Simulation summary

TiTa2Si2 (P4/mbm, No. 127), Sb_{Si}, 1 in every 12 substituted by PET-OMAD-S (machine-learned potential) -> substitution energy 2.4 eV
TiAu2 (I4/mmm, No. 139), As_{Ti}, 1 in every 9 substituted by PBEsol -> substitution energy 2.2 eV
Y2Pd9Te (P4/mmm, No. 123), Fe_{Pd} (site 2 of 4), 1 in every 36 substituted by PET-OMat-S (machine-learned potential) -> substitution energy 1.6 eV
Pt5SnSb (P4/mmm, No. 123), Si_{Sb}, 1 in every 4 substituted by LDA -> substitution energy -1.1 eV
Ag4CdGe2S7 (Cc, No. 9), Zn_{Ge} (site 2 of 2), 1 in every 4 substituted by r²SCAN -> substitution energy 0.7 eV
Sn4Ge3Si5 (Pm, No. 6), Pb_{Sn} (next to 2 Si and 2 Sn), 1 in every 8 substituted by WC (remark: doubtful: it includes the strain energy of another functional's geometry) -> substitution energy 0.7 eV
Sn3Pt2S10 (C2/m, No. 12), Br_{S} (site 1 of 5), 1 in every 30 substituted by MACE-MPA-0+D3(BJ) (machine-learned potential) -> substitution energy -0.2 eV
La2RuNi3Si4 (P-4m2, No. 115), Fe_{Ru}, 1 in every 4 substituted by r²SCAN -> substitution energy 1.4 eV
ordered CdS0.75Se0.25 (R3m, No. 160), Zn_{Cd} (site 1 of 8), 1 in every 24 substituted by LDA (remark: doubtful: it includes the strain energy of another functional's geometry) -> substitution energy -0.3 eV
ordered Sr0.5Ca0.5LaIn2 (R-3m, No. 166), Ga_{In} (14-fold site), 1 in every 16 substituted by r2SCAN+SOC (remark: doubtful: it includes the strain energy of another functional's geometry) -> substitution energy 0.2 eV
KP2BiSe6 (P21), Ge substituting for Bi, 1 in 4 by PBEsol (remark: doubtful: it relaxed to a cell whose proportions differ from the given one's by over 8%) -> substitution energy 1.3 eV
TaPd (P4/nmm, No. 129), Be_{Pd}, 1 in every 16 substituted by PBEsol -> substitution energy 1.1 eV